{"compound": "Zr3InS", "space_group": "Cmcm", "method": "r2SCAN+rVV10", "elongation of the equilibrium shape": 1.13, "flatness of the equilibrium shape": 1.027, "share of the equilibrium shape on its main form of face [%]": 44, "mean surface energy of the equilibrium shape [J/m²]": 1.61, "formation energy of a 5 nm particle [eV per atom]": -0.711, "sphericity of the equilibrium shape": 0.93}
{"compound": "hafnium nitride Hf6N5", "space_group": "C2/m", "method": "DFT (r2SCAN)", "elongation of the equilibrium shape": 1.02, "flatness of the equilibrium shape": 1.008, "share of the equilibrium shape on its main form of face [%]": 66, "mean surface energy of the equilibrium shape [J/m²]": 1.66, "formation energy of a 5 nm particle [eV per atom]": -1.546, "sphericity of the equilibrium shape": 0.82}
{"compound": "barium bismuth sulfide Ba8Bi5S", "space_group": "I-4", "method": "r2SCAN+rVV10", "remark": "with most of the surface rearranged", "elongation of the equilibrium shape": 1, "flatness of the equilibrium shape": 1.02, "share of the equilibrium shape on its main form of face [%]": 20, "mean surface energy of the equilibrium shape [J/m²]": 0.57, "formation energy of a 5 nm particle [eV per atom]": -1.157, "sphericity of the equilibrium shape": 0.97}
{"compound": "La3Ni2O7 (bilayer lanthanum nickelate)", "space_group": "Cmcm", "method": "DFT (r2SCAN)", "elongation of the equilibrium shape": 1.04, "flatness of the equilibrium shape": 1.191, "share of the equilibrium shape on its main form of face [%]": 32, "mean surface energy of the equilibrium shape [J/m²]": 1.19, "formation energy of a 5 nm particle [eV per atom]": -2.658, "sphericity of the equilibrium shape": 0.95}